Calculated properties

We ran r2SCAN meta-GGA on barium cobalt rhenium oxide (Ba₄CoRe₂O₁₂) (R3̄m, No. 166) and found that its energy of formation is -2.47 eV per atom.
When potassium platinum beryllium arsenide (KPt₄BeAs₂) (P4/mmm, No. 123) is calculated with r2SCAN meta-GGA, the net moment is 0.00 μB per atom.
When cerium cobalt boride (Ce₂Co₅B₂) (R3̄m, No. 166) is calculated with r2SCAN meta-GGA, the energy of formation is -0.30 eV per atom.
When 1T-PdSe2 (P-3m1) is calculated with r2SCAN meta-GGA, the net moment is 0.00 μB per atom.